First-principles data

Task: estimate the r²SCAN result for Mn at the Σ17 (530)[001] symmetric tilt grain boundary in bcc Mo (one solute atom per 0.87 nm²) (remark: not checked against measurements).
Answer: free surface segregation energy E_seg (bulk Mo substitutional reference, most stable site on either fracture surface, exothermic negative) -1.25 eV